Calculated properties

With HISS, we obtain for interstitial silicon near the interface of SiO2 on Si3N4 (distance 6.6 Å into a-Si3N4 from interface 2, bonding: 4 N (q = +4), 1 H + 2 N + 1 Si (q = -2)) (remark: one site in one model; a metastable level in HSE06; its rebonding leaves an atom further out short of a bond; the defect moves or rebonds away from this site; not converged with the cell's size; the same calculation in HSE06 missed its lab check) a (+2/+1) charge transition level above the VBM of amorphous Si3N4 of 2.63 eV and a (+1/0) charge transition level above the VBM of amorphous Si3N4 of 2.33 eV.
With hybrid DFT (HSE06), we obtain for hydrogen interstitial close to the amorphous Al2O3/amorphous Si3N4 interface (2.4 Å deep in the amorphous Si3N4 measured from interface #2, number of bonds: 1 to N for charge +1 e, 1 to Si for charge -1 e) (remark: one site in one model; not converged with the cell's size; its depth differs with its charge; this method missed its lab check) a (+1/-1) charge transition level above the VBM of amorphous Si3N4 of 2.47 eV, a depth of the (+1/-1) defect level below the conduction band edge of amorphous Si3N4 of 1.97 eV, a (+1/-1) charge transition level above the VBM of amorphous Al2O3 of 4.61 eV and a depth of the (+1/-1) defect level below the conduction band edge of amorphous Al2O3 of 0.83 eV.